Computed values

Compound & Symmetry & Functional & Remark & Average Zr-site bond length (6 nearest neighbors) [Å] \\
\hline
monoclinic ZrSnPtTe$_6$ & Cm, monoclinic & r²SCAN & - & 2.925 \\
monoclinic La$_2$Zr$_2$O$_7$ & P2$_1$, monoclinic & r²SCAN & - & 2.109 \\
Zr5CrN6 & C2/m & PBEsol & not the ground state & 2.262 \\